DFT results

crystal; space group; theory; result
CuAgAuZn3; No. 11; r2SCAN; "interband part of Im ε(ω) at a photon energy of 0.5 eV 75; interband part of Im ε(ω) at a photon energy of 0.75 eV 27; interband part of Im ε(ω) at a photon energy of 1 eV 16; interband part of Im ε(ω) at a photon energy of 1.25 eV 17; interband part of Im ε(ω) at a photon energy of 1.5 eV 19; interband part of Im ε(ω) at a photon energy of 2 eV 12"
TiCoRhAl; No. 216; r2SCAN; "interband part of Im ε(ω) at a photon energy of 0.5 eV 34; interband part of Im ε(ω) at a photon energy of 0.75 eV 22; interband part of Im ε(ω) at a photon energy of 1 eV 15; interband part of Im ε(ω) at a photon energy of 1.25 eV 13; interband part of Im ε(ω) at a photon energy of 1.5 eV 16; interband part of Im ε(ω) at a photon energy of 2 eV 17"
ErCuP2; Pnma; r2SCAN; "interband part of Im ε(ω) at a photon energy of 3 eV 16; interband part of Im ε(ω) at a photon energy of 5 eV 9.2"
Mg2Ni3Zn; No. 166; r2SCAN; "interband part of Im ε(ω) at a photon energy of 3 eV 10; interband part of Im ε(ω) at a photon energy of 5 eV 4.2"
ScFe2RuC; No. 123; r2SCAN; "interband part of Im ε(ω) at a photon energy of 3 eV 18; interband part of Im ε(ω) at a photon energy of 5 eV 9.6"
Sr3Ca2Rh2; No. 12; r2SCAN; "interband part of Im ε(ω) at a photon energy of 0.5 eV 42; interband part of Im ε(ω) at a photon energy of 0.75 eV 26; interband part of Im ε(ω) at a photon energy of 1 eV 25; interband part of Im ε(ω) at a photon energy of 1.25 eV 18; interband part of Im ε(ω) at a photon energy of 1.5 eV 18; interband part of Im ε(ω) at a photon energy of 2 eV 12"
SrPdAg4; F-43m; r2SCAN; "interband part of Im ε(ω) at a photon energy of 0.5 eV 1.6; interband part of Im ε(ω) at a photon energy of 0.75 eV 23; interband part of Im ε(ω) at a photon energy of 1 eV 88; interband part of Im ε(ω) at a photon energy of 1.25 eV 37; interband part of Im ε(ω) at a photon energy of 1.5 eV 17; interband part of Im ε(ω) at a photon energy of 2 eV 9.4"
ScMgIr2; No. 123; r2SCAN; "interband part of Im ε(ω) at a photon energy of 0.5 eV 23; interband part of Im ε(ω) at a photon energy of 0.75 eV 9.2; interband part of Im ε(ω) at a photon energy of 1 eV 8.8; interband part of Im ε(ω) at a photon energy of 1.25 eV 10; interband part of Im ε(ω) at a photon energy of 1.5 eV 20; interband part of Im ε(ω) at a photon energy of 2 eV 16"
WNi4Pd3; No. 139; r2SCAN; "interband part of Im ε(ω) at a photon energy of 3 eV 15; interband part of Im ε(ω) at a photon energy of 5 eV 6.2"
SrMg2Au3; No. 63; r2SCAN; "interband part of Im ε(ω) at a photon energy of 0.5 eV 70; interband part of Im ε(ω) at a photon energy of 0.75 eV 53; interband part of Im ε(ω) at a photon energy of 1 eV 45; interband part of Im ε(ω) at a photon energy of 1.25 eV 26; interband part of Im ε(ω) at a photon energy of 1.5 eV 18; interband part of Im ε(ω) at a photon energy of 2 eV 14"
MoMn2PtN; P4/mmm; r2SCAN; "interband part of Im ε(ω) at a photon energy of 3 eV 12; interband part of Im ε(ω) at a photon energy of 5 eV 9.5"
PdPt2Cu; Imma; r2SCAN; "interband part of Im ε(ω) at a photon energy of 3 eV 9.2; interband part of Im ε(ω) at a photon energy of 5 eV 4.7"
Ba2Ni2Rh; No. 166; r2SCAN+rVV10; "interband part of Im ε(ω) at a photon energy of 3 eV 10; interband part of Im ε(ω) at a photon energy of 5 eV 3.8"
Ti6PdN; No. 2; r2SCAN; "interband part of Im ε(ω) at a photon energy of 0.5 eV 66; interband part of Im ε(ω) at a photon energy of 0.75 eV 50; interband part of Im ε(ω) at a photon energy of 1 eV 44; interband part of Im ε(ω) at a photon energy of 1.25 eV 37; interband part of Im ε(ω) at a photon energy of 1.5 eV 30; interband part of Im ε(ω) at a photon energy of 2 eV 22"
Au8Al2Si; No. 71; r2SCAN; "interband part of Im ε(ω) at a photon energy of 0.5 eV 73; interband part of Im ε(ω) at a photon energy of 0.75 eV 63; interband part of Im ε(ω) at a photon energy of 1 eV 40; interband part of Im ε(ω) at a photon energy of 1.25 eV 27; interband part of Im ε(ω) at a photon energy of 1.5 eV 21; interband part of Im ε(ω) at a photon energy of 2 eV 18"
HfZr3Zn2; No. 123; r2SCAN; "interband part of Im ε(ω) at a photon energy of 3 eV 15; interband part of Im ε(ω) at a photon energy of 5 eV 8.7"
Y2Ni5Zn5; No. 47; r2SCAN; "interband part of Im ε(ω) at a photon energy of 3 eV 13; interband part of Im ε(ω) at a photon energy of 5 eV 5.6"
Sc5In2; No. 166; r2SCAN; "interband part of Im ε(ω) at a photon energy of 3 eV 11; interband part of Im ε(ω) at a photon energy of 5 eV 7.5"
TaVCrRu; No. 216; r2SCAN; "interband part of Im ε(ω) at a photon energy of 3 eV 22; interband part of Im ε(ω) at a photon energy of 5 eV 17"
Ta5Nb2W5; No. 12; r2SCAN; "interband part of Im ε(ω) at a photon energy of 3 eV 19; interband part of Im ε(ω) at a photon energy of 5 eV 18"
Ir2PdGa3; No. 123; r2SCAN; "interband part of Im ε(ω) at a photon energy of 3 eV 12; interband part of Im ε(ω) at a photon energy of 5 eV 7.1"
CaRu2B6; Immm; r2SCAN; "interband part of Im ε(ω) at a photon energy of 0.5 eV 46; interband part of Im ε(ω) at a photon energy of 0.75 eV 44; interband part of Im ε(ω) at a photon energy of 1 eV 41; interband part of Im ε(ω) at a photon energy of 1.25 eV 29; interband part of Im ε(ω) at a photon energy of 1.5 eV 22; interband part of Im ε(ω) at a photon energy of 2 eV 19"
Sr2ScPt3Ge4; No. 115; r2SCAN; "interband part of Im ε(ω) at a photon energy of 3 eV 8.2; interband part of Im ε(ω) at a photon energy of 5 eV 6.5"
Y2Zn2Ga3; No. 63; r2SCAN; "interband part of Im ε(ω) at a photon energy of 0.5 eV 24; interband part of Im ε(ω) at a photon energy of 0.75 eV 25; interband part of Im ε(ω) at a photon energy of 1 eV 35; interband part of Im ε(ω) at a photon energy of 1.25 eV 31; interband part of Im ε(ω) at a photon energy of 1.5 eV 23; interband part of Im ε(ω) at a photon energy of 2 eV 26"